PBEsol+DMFT gives Y6Co4NiPd (I4/mmm) a calculated energy gap of 0.00 eV.
r²SCAN+D3(BJ) predicts that VIr2Zn (P4/mmm) (pressure: 4 GPa) has a calculated energy gap of 0.00 eV.
r²SCAN predicts that Sc2CoRu2Ir (C2/m) has a calculated energy gap of 0.00 eV.
HSE gives Ta6NiPt3 (Amm2) ((100) in-plane biaxial strain of +1.5%) a calculated energy gap of 0.00 eV.
r²SCANh predicts that NbRuP (F-43m) has a calculated energy gap of 0.98 eV.
rSCAN predicts that Sr3TiAl2O9 (P-3m1) ((0001) in-plane biaxial strain of +0.5%) has a calculated energy gap of 0.00 eV.
B3PW91 gives RbLiWO4 (I-4) a calculated energy gap of 6.85 eV.
PBEsol+D3 gives SrGaPO (P3m1) (in the unit cell of BaGaPO) a calculated energy gap of 1.49 eV.
r²SCAN gives PbSi4C4Sn (P3m1) (in the unit cell of GeSi4C4Sn) a calculated energy gap of 0.00 eV.
mBEEF predicts that ordered CsSnCl2.5I0.5 (Amm2) has a calculated energy gap of 1.43 eV.
TPSSh gives Zn4S2SeTe (I-42m) a calculated energy gap of 2.12 eV.
HSE12s gives kesterite CZTS (+2% uniaxial deformation along [001]) a calculated energy gap of 1.75 eV.
HISS gives Ag2ZnGeTe4 (I-42m) (remark: doubtful) a calculated energy gap of 0.71 eV.
revTPSS gives eta-Ti3N2 (pressure: 4.5 GPa) a calculated energy gap of 0.00 eV.
HSE predicts that AlBN2 (Cm) (+1.5% (001) biaxial strain, out-of-plane dimension fixed) has a calculated energy gap of 4.20 eV.
In the lab, P (A17, Cmce) shows a band gap of 0.3 eV. HISS predicts that phosphorus (P) (P2/m) has a calculated energy gap of 0.76 eV.
HSE gives Mo2Si3C5 (R3m) (+2% biaxial strain in the (0001) plane, other dimensions held) a calculated energy gap of 0.00 eV.
HSE predicts that ordered W0.5Mo0.5O3 (R3m) (+2% uniaxial deformation along [0001]) has a calculated energy gap of 3.51 eV.
Measurements on As2Te3 (C2/m) find a band gap of 1.0 eV (298 K). r²SCAN+D3(BJ) gives α-arsenic telluride a calculated energy gap of 0.54 eV.
HSE gives MgZn2S2Te (Imm2) a calculated energy gap of 2.07 eV.
LDA (VWN) predicts that Sc3Zn2Ga (P-3m1) has a calculated energy gap of 0.00 eV.
HSE gives Ga3Al4N7 (R3m) a calculated energy gap of 3.96 eV.
r²SCAN-L gives AgIn (P4/nmm) a calculated energy gap of 0.00 eV.
DD-RSH-CAM predicts that lead bromide (PbBr2) (Pnma) (in the unit cell of PbCl2) has a calculated energy gap of 4.03 eV.
DFT-LDA gives LiMgN3O6 (R3m) a calculated energy gap of 2.17 eV.
GW (G0W0 from HSE06) predicts that SrLa2Se2F4 (I4/mmm) has a calculated energy gap of 3.14 eV.
mBEEF gives ScGaN2 (C2/m) (on the lattice of ScInN2) a calculated energy gap of 1.19 eV.
GGA-PBEsol gives Nb2WAl (P4/mmm) a calculated energy gap of 0.00 eV.
r²SCAN predicts that Hf4Nb4Ni3Pd (I4mm) has a calculated energy gap of 0.00 eV.
sX-LDA predicts that ordered Ga0.5Al0.5N (P4/nmm) has a calculated energy gap of 3.06 eV.
Experimentally, ScB2 (P6/mmm) has a band gap of 0 eV (a metal, no gap). HSEsol predicts that AlB2-type ScB2 (P6/mmm) has a calculated energy gap of 0.00 eV.
HISS gives MgScTiCSn (Pmmm) a calculated energy gap of 0.00 eV.